ordered InAs0.8Sb0.2 in Imm2, no. 44 was studied in PET-OMAD-S (machine-learned potential), where its V/N equals 29.4 Å3/atom.
Within CHGNet 0.3.0 (machine-learned potential), Heusler Co2MnSb in Fm-3m, no. 225 (at 1.5 GPa) is found to have a V/N of 13.4 Å3/atom.
Within r2SCAN+D3(BJ), Rb2CuAuO4 in Amm2 is found to have a V/N of 20.1 Å3/atom.
Within PET-MAD-S 1.6 (machine-learned potential), Al3P2N in P-4m2 is found to have a V/N of 16.4 Å3/atom.